DFT results

rev-vdW-DF2 run on In2Al2P3Sb (space group Amm2), Imm2 ordered phase finished: ΔE relative to the Cmm2 configuration = 8.865 meV/atom
PBEsol run on CdZn3S2Te2 (space group Cmm2), P2 ordered phase finished: ΔE relative to the Cmm2 configuration = -0.001 meV/atom